Within HSE06 on r²SCAN geometries, an O atom (bonded to 3 Ga; 3.29 Å from the defect) at an O vacancy holding one H (charge -1; as H on metal; the missing O was bonded to 1 In, 1 Ga and 2 Zn; nearest metals Zn at 1.4 Å, Ga at 1.6 Å, Zn at 2.3 Å, In at 2.4 Å and Ga at 3.4 Å) in amorphous In-Ga-Zn oxide (In:Ga:Zn = 1:3:2) (remark: such values missed their lab check; a learned potential made the glass; it may ionize in a larger cell; metals trap two of the electrons, and in HSE06 such forms are almost never as stable as charge +1; the sign means little, as η is near 1) is found to have a ¹⁷O QCC (C_Q) of 4.91 MHz.
Within r²SCAN+rVV10, Al substituting for Sc at the coincidence interface of Al3Sc(111) with two sheets of graphene (one antisite atom per 0.87 nm², matched at 3:16 surface cells, rotated by 30°, graphene strained by 1.8% and 1.8%) (remark: the same calculation in r2SCAN missed its lab check; an idealized interface, with no sites tried inside the graphene) is found to have a Rice-Wang change in the work of separation per antisite atom (negative if embrittling) (antisite atom on the graphene fracture surface) of 3.42 eV and a change in the work of separation per area (antisite atom on the graphene fracture surface) of 0.63 J/m².
the breaking of the silicon-silicon bond in SiH(SiH3)(OH)-SiH3 (a molecular model of silicon) by the OH⁻ ion in water (3 further explicit waters, etchant at 1 mol/L, associative path) was studied in LC-ωPBE-D3(BJ)/SMD//B3LYP-D4 (remark: this method missed its lab check), where its ΔG of the product complex vs. separated reactants (25 °C) equals -87.7 kJ mol⁻¹.
A Ge_Zn center in Te1 Zn1 was studied in hybrid DFT (HSE06), where its FWHM at 300 K of the luminescence from electron capture by a centre of charge +1 equals 0.32 eV.
*CH3C(CH2)OH → *CH3C(CH)OH + *H over Ir(111) was studied in rev-vdW-DF2 (remark: this method missed its lab check), where its activation energy from the adsorbed reactant equals 0.55 eV and its transition-state level on the energy profile, with the gas-phase reactant as zero equals -1.03 eV.
O on C's site next to a vacancy of C in 4H-SiC (P63mc) (4H polytype, charge -1, spin 1/2, on the hexagonal site of C and the quasi-cubic site of C, about Cs symmetry, nucleus: Si with 3 C at 1.90 to 1.97 Å and 1 Si at 2.42 Å, 2.42 Å from the atom with the most spin, mean of 2 alike) was studied in hybrid DFT (HSE06) (remark: the isotropic part lacks core polarization), where its ²⁹Si isotropic hyperfine coupling constant equals -93.4 MHz and its ²⁹Si anisotropic HFCC A_aniso (A∥ = A_iso + 2A_aniso) equals -10.1 MHz.
Within ωB97X-D3(BJ), the gas-phase abstraction Ru(PhEt)(chd) + OH → Ru(cyclo[CH2CHCHCHCHCH])(PhEt) + H2O (PhEt: ethylbenzene, chd: 1,3-cyclohexadiene) is found to have a ΔS_r(T = 298 K, P = 1 bar) of 17.9 J/(mol K) and a ΣZPE(products) − ΣZPE(reactants) of -3.4 kJ mol⁻¹.
Within DFT (r2SCAN), Co_i diffusion in N1 Zr1 (Fm-3m, no. 225) is found to have a Bader atomic charge of cobalt in the transition-state configuration of -0.02 e, a transition-state cobalt magnetic moment of 0.0 Bohr magnetons, a transition-state relaxation volume of 15.5 Å³, a nearest cobalt-nitrogen distance at the transition state of 1.88 Å and a nearest cobalt-zirconium distance at the transition state of 2.10 Å.
Within LAK, interstitial O in an Mo(110)-electroded amorphous Al2O3 stack with an areal O excess of 6.2 nm⁻² (1.4 Å from the electrode's outer plane at interface 1, 8.9×10¹³ per cm²) (remark: one site in one model; the defect moves or rebonds away from this site; not checked against measurements) is found to have a formation energy with E_F at the electrode Fermi level, relative to O2 molecules of -4.66 eV.
gaseous FeCp(CO) (name: carbonyl(cyclopentadienyl)iron) was studied in ωB97M-V without VV10//ωB97X-D3(BJ), where its permanent dipole moment (PDM) equals 1.07 D.
Within ωB97M-V/C-PCM//B3LYP-D4, the breaking of the Ga-N bond in a cluster model of GaN, Ga(OH)2(H2O)-NHGa(OH)2(H2O), by HF with H3O⁺ participation in the aqueous phase (3 further explicit waters, etchant at 1 mol/L, its parts already together, a path on which the metal first binds the new group) (remark: this method missed its lab check; includes the metal's uptake of water; the metal may hold too few waters; forms with a further bridge, which can be much lower, were left out) is found to have a complexation free energy at 25 °C (reactant complex minus separated reactants) of -24.7 kJ mol⁻¹, a G(TS1) − G(separated reactants) for Ga–F formation at 25 °C of 1.3 kJ mol⁻¹, a Gibbs free energy change from the separated reactants to the bond-intact intermediate bearing a new non-water ligand on the metal center at 25 °C of -68.7 kJ mol⁻¹, a ΔG of TS2 vs. separated reactants (Ga–N cleavage, 25 °C) of 13.0 kJ mol⁻¹ and a ΔG of the product complex vs. separated reactants (25 °C) of -75.3 kJ mol⁻¹.
Within DD-PBE0, a substitutional nitrogen impurity (N_O) in an amorphous oxide of Ga and Zn in the atomic ratio 1:5 (at an O site originally bonded to Ga at 1.80 Å, Ga at 1.82 Å, Zn at 1.96 Å) (remark: a learned potential made the glass; not checked against measurements, and a related check on crystals missed; a single hole may be bound too weakly; one site in one model; includes a lasting rearrangement of the glass) is found to have a (+/0) donor level below the conduction band of 2.20 eV and a (+/0) donor level above the valence band of 1.45 eV.
the aqueous-phase ligand substitution step [GeCl3(OH)3]²⁻ + H⁺ + Cl⁻ ⇄ [GeCl4(OH)2]²⁻ + H2O was studied in ωB97M-V/SMD//B3LYP-D4 with 12 explicit outer waters plus a DLPNO-CCSD(T) correction found without them (remark: not checked against measurements, and ωB97M-V/SMD's mean absolute error on binding constants is 1.8 log units; a species often fell apart among outer waters), where its log K at 25 °C equals 0.0.
the gas-phase protolysis MoCp(CO)2(NO) + HI → MoI(CO)2(NO) + CpH was studied in ωB97M-V//ωB97X-D3(BJ) (remark: this method missed its lab check on transition metals' reaction enthalpies), where its enthalpy of reaction at 298 K equals 99.4 kJ mol⁻¹, its Gibbs free energy change for the reaction at 100 °C and 1 bar equals 86.0 kJ mol⁻¹, its Gibbs free energy change for the reaction at 200 °C and 1 bar equals 82.5 kJ mol⁻¹, its Gibbs free energy change for the reaction at 300 °C and 1 bar equals 79.2 kJ mol⁻¹ and its Gibbs free energy change for the reaction at 400 °C and 1 bar equals 76.0 kJ mol⁻¹.
A Si atom (bonded to 2 Cl, and to 3 Ru of the surface) of intact adsorbed SiCl2 on bare Ru(0001) (coverage 0.99 per nm²) was studied in r²SCAN on r²SCAN+rVV10 geometries (remark: at best metastable, as a reacted form is lower), where its net Bader charge of the silicon atom in the ground state equals 1.57 e, its Bader charge on Si in the core-hole state, including the charge of the hole equals 0.69 e and its Bader electrons gained by the adsorbate upon core-hole creation (overestimates the charge transfer) equals 1.46.
the O(ads) layer on Si/Ti-terminated TiSi2(131) (C54 structure with a < b < c) (1.11 nm² cell) was studied in r²SCAN+rVV10//rev-vdW-DF2 (remark: not checked against measurements; the surface itself rearranges; at best metastable in rev-vdW-DF2; may be far too high, as forms that rebuild the surface were set aside), where its E_form per adsorbate (mean, 16.3 nm⁻², O2(g) reference) equals -4.02 eV.
Within DFT (r2SCAN), a free-standing 1.88 nm thick (110) film of CoSi2 (Fm-3m) (10 atomic layers, 300 K, current along [001]) (remark: not checked against measurements) is found to have a conductance per unit width in the ballistic limit of 12.2 G₀/nm, a ballistic conductance normalised to cross-sectional area of 0.503 ×10¹⁵ S/m², an area-normalized ballistic conductance relative to bulk of 0.634 and a conductivity ratio σ/σ_bulk assuming equal, constant relaxation times of 0.385.
Within rev-vdW-DF2, the reaction Ti(CH3NCH2)(N(CH3)2)3* → Ti(N(CH3)2)3* + CH3NCH2* on Al-terminated γ-TiAl(110) (remark: a lower path, on which other bonds change too, may exist) is found to have a length of the breaking Ti-N bond in the transition state of 3.63 Å, a magnitude of the TS imaginary frequency with the slab atoms held fixed of 57 1/cm, a Q_ads^TS (Bader, net) of -2.04 e and a ΔZPE‡ (forward) of -0.04 eV.
Within HSE06 on r²SCAN geometries, an O atom (bonded to 3 In and 1 Zn; 3.01 Å from the defect) at an O vacancy (charge 0; the missing O was bonded to 1 In and 3 Zn; nearest metals Zn at 1.4 Å, Zn at 1.8 Å, Zn at 1.9 Å, In at 2.3 Å and Zn at 3.0 Å) in amorphous In-Zn-O with In:Zn = 1:1 (remark: such values missed their lab check; a learned potential made the glass) is found to have a ¹⁷O QCC (C_Q) of 2.32 MHz.
Within DFT (r2SCAN), an O atom (bonded to 1 In, 1 Ga and 1 Zn; 3.92 Å from the defect) at an O vacancy holding one H (charge -1; as H on metal; the missing O was bonded to 2 In and 1 Ga; nearest metals Zn at 1.7 Å, In at 2.0 Å, In at 2.5 Å, Zn at 3.0 Å and Ga at 3.5 Å) in a-InGaZnO4 obtained at a quenching rate of 270 K ps⁻¹ (remark: not checked against measurements; a learned potential made the glass; it may ionize in a larger cell; metals trap two of the electrons, and in HSE06 such forms are almost never as stable as charge +1; without the cell's charged background, about 0.2 eV higher per unit of positive charge; with the core hole its sign may differ) is found to have an O 1s XPS binding energy shift (initial-state approximation) referenced to the mean of all O sites in the defect-free film of -0.44 eV and a ΔE_B(O 1s, initial state) with respect to the same site in the defect-free cell of -0.03 eV.
Cr1 Ga4 (Im-3m, no. 229) (r2SCAN structure) was studied in HSE06 + Boltzmann transport with a constant mean free path (remark: not checked against measurements; its Fermi surface is small, so slight doping could change this greatly), where its orbital magnetoresistance with the field perpendicular to the current (three-axis average, field × mean free path = 100 T nm) equals 4.4 %, its orbital magnetoresistance with the field perpendicular to the current (three-axis average, field × mean free path = 1000 T nm) equals 190 %, its longitudinal orbital magnetoresistance Δρ/ρ at Bℓ = 100 T nm, averaged over three axes equals 1.2 % and its longitudinal orbital magnetoresistance Δρ/ρ at Bℓ = 1000 T nm, averaged over three axes equals 12 %.
Within r²SCAN+rVV10, dicarbonyl(methylcyclopentadienyl)(nitrosyl)molybdenum adsorbed on bare Pt(111) (1.07 nm² cell) (remark: its electronic state is in doubt) is found to have an adsorption-induced dipole moment per cell, positive if its positive end points away from the surface of 0.68 e Å, a change in work function upon adsorption of -1.16 eV, a ZPE correction to the adsorption energy of 0.00 eV and an entropy change on adsorption (harmonic approximation, 250 °C, 1 bar) of -215 J/(mol K).
Within transition-state theory on r²SCAN+rVV10 (no better than guessing on published processes), the initial uptake of (1-ethyl-1,4-cyclohexadiene)(ethylbenzene)ruthenium after the inhibitor trimethoxy(propyl)silane (100 Pa; a full layer wherever it stays) on bare TiN(100) versus amorphous Si3N4 with 4.3 NH2 and 4.3 NH per nm² (precursor at 10 Pa) (remark: this method missed its lab check on sticking probabilities; first steps on ideal surfaces, not a film's selectivity; one patch of a glass that a learned potential made; the limits are for a further step that takes 1 s or no time; the slab has a lower form; this approach missed its lab check on selectivity) is found to have a lower limit of log10 of the uptake rate on TiN(100) over that on Si3N4 at 150 °C of -10.6 and an upper-bound log10 uptake-rate ratio TiN(100)/Si3N4 at 150 °C of -8.4.
Within HISS, a Ga vacancy near the interface of Al2O3 on GaN(0001) (4.2 Å into the GaN from interface 2, the N face, (000-1), of GaN against Al2O3, at a site bonded to 4 N, Fermi level at the VBM of GaN, against α-Ga) (remark: one site in one model; a broken-symmetry spin state; a hybrid's energy for a metal is a doubtful reference; not checked against measurements) is found to have a ΔE_f, charge state +1 of 6.72 eV.